First-principles data

phenakite-type FLiBe by r2SCAN -> ρ_calc 2.19 g/cm^3, energy relative to competing phases -8 meV per atom, cohesive energy of the solid 4.83 eV/atom
La2MnCo3Si4 (space group C222) by r2SCAN -> V/N 16.6 Å3/atom
Ba₂Yb(BO₃)₂ (space group C2/m) by r2SCAN -> V/N 14.0 Å3/atom
BaMnO₂ (space group Cmce) by r²SCAN+U -> V/N 16.7 Å3/atom
KLiSb₂O₆ (space group P3̄1m) by HSE06 -> energy relative to competing phases -8 meV per atom
MgRh₂Se₄ (space group Fd3̄m) by r2SCAN -> bulk modulus B 88 GPa
CaCo₂Si₅ (space group P4mm) by r2SCAN -> net magnetization 0.00 μB per atom
Tl₄TaS₄I (space group P6₃) by r²SCAN+rVV10 -> ρ_calc 6.49 g/cm^3, energy relative to competing phases 83 meV per atom, cohesive energy of the solid 3.85 eV/atom
TiV₄O₆ (space group P3̄1m) by r²SCAN+U -> V/N 10.2 Å3/atom
Rb3KSe2 (space group R-3m) by r2SCAN -> ρ_calc 2.59 g/cm^3, energy relative to competing phases 129 meV per atom, cohesive energy of the solid 2.50 eV/atom
SrOs2O6 (space group R32) by r²SCAN linear response, mean field -> mean-field T_N from linear-response exchange constants 1029 K
Ti₂VC₃ (space group I4/mmm) by PBE -> net magnetization 0.00 μB per atom
Mg₃Br₄Cl₂ (space group C2/c) by r²SCAN+rVV10 -> V/N 25.1 Å3/atom
TaNbS (space group P4/nmm) by r²SCAN+rVV10 -> ρ_calc 9.87 g/cm^3, energy relative to competing phases 90 meV per atom, cohesive energy of the solid 6.77 eV/atom, total density of states (TDOS) at E_F 0.63 per eV per atom
MnMo₂O₇ (space group R3̄) by r²SCAN+U -> formation enthalpy -1.97 eV/atom
CsScS₂ (space group I4̄2d) by G0W0 with the Bethe-Salpeter equation (from r²SCAN) -> calculated optical bandgap at the G0W0/BSE level 4.06 eV, lowest direct exciton energy (G0W0+BSE) 4.06 eV, calculated exciton binding energy E_b accounted for in the optical band gap 0.84 eV